First-principles data

* BaLaPd2Sb2 [P-3m1]: r2SCAN+rVV10 color coordinate L* 68, CIELAB a* (+ red, − green) 9, b* coordinate in CIELAB colour space 11, chroma C* 14
* La2PdAu3Al4 [P-4m2]: r²SCAN color coordinate L* 77, CIELAB a* (+ red, − green) 0.00, b* coordinate in CIELAB colour space 0.00, chroma C* 0.00
* AgPoF6 [Fm-3m]: r²SCAN color coordinate L* 43, CIELAB a* (+ red, − green) 52, b* coordinate in CIELAB colour space 69, chroma C* 87
* SrLaZn4 [Pmmm]: r²SCAN color coordinate L* 83, CIELAB a* (+ red, − green) 1, b* coordinate in CIELAB colour space 3, chroma C* 3
* C22H16AgN2O8S8 [P-1]: r2SCAN+rVV10 color coordinate L* 41, CIELAB a* (+ red, − green) -8, b* coordinate in CIELAB colour space -6, chroma C* 10
* MnIrCuGa [F-43m]: r²SCAN color coordinate L* 82, CIELAB a* (+ red, − green) -5, b* coordinate in CIELAB colour space 0.00, chroma C* 5
* La2Ni4PdSi3 [P-4m2]: r²SCAN color coordinate L* 77, CIELAB a* (+ red, − green) 3, b* coordinate in CIELAB colour space 7, chroma C* 7
* Y6RhAg5 [Cmmm]: r²SCAN color coordinate L* 70, CIELAB a* (+ red, − green) 6, b* coordinate in CIELAB colour space 8, chroma C* 10